DFT results

formula & symmetry & case & method & remark & result \\
\hline
ZnSiN2 & R3m & - & PET-MAD-S 1.6 (machine-learned potential) & - & average volume per atom 10.4 Å³ per atom \\
triclinic C₁₂H₈Br₂AuN₄ & P1̄ & - & DFT-LDA & doubtful: a missing or small moment may come from starting with too little spin, or none & electronic density of states near the Fermi level (within about 0.4 eV) 0.105 states/eV per atom \\
Pd3Ni3GeSi5 & P4mm & - & r²SCAN & - & unit-cell parameter a 3.275 angstrom; unit-cell edge length c 14.64 angstrom; density ρ 7.491 g/cc; average nearest-neighbor distance ⟨dNN⟩ 2.360 angstrom \\
monoclinic LaY₂Co₄Ga₂ & C2/m & - & PET-OMat-S (machine-learned potential) & - & frequency of the lowest Γ-point optical mode (negative values denote imaginary frequencies) 73.99 1/cm \\
monoclinic P₄SO₆ & P2₁/c & - & PET-OMat-S+D3(BJ) (machine-learned potential) & - & average volume per atom 16.1 Å³ per atom \\
tetragonal MgSc₂Fe & P4/mmm & (001) in-plane biaxial strain of -2% & PBEsol+DMFT & - & calculated bandgap energy 0.00 eV \\
rhombohedral LiCoC₂O₆ & R3̄ & - & HSE & - & C33 119.6 GPa; C44 28.06 GPa; polycrystalline Poisson's ratio ν (Hill average) 0.226; longitudinal wave speed cL in a polycrystal 6.888 km s⁻¹; transverse acoustic velocity vT in polycrystalline form 4.098 km s⁻¹; elastic Debye temperature θD 660.0 K \\
monoclinic PdTlSe & C2/m & - & r²SCAN & - & mean first-shell distance at the Pd site 2.487 angstrom \\
trigonal Li₁₄P₂N₆O₃ & P3̄ & (0001) in-plane biaxial strain of +1.2% & GGA-PBEsol & - & effective mass of electrons 0.63 m0 \\
rhombohedral Sb₂AsTe & R3̄m & - & r²SCAN & - & ΔEf 0.07 eV per atom \\
rhombohedral Sc₈ZrN₆ & R3̄ & at a pressure of 1.5 GPa & HSE12s & - & average volume per atom 13.9 Å³ per atom \\
C20H28Br2O4 & P21/c & - & rVV10 & - & calculated minimum direct energy gap 3.702 eV \\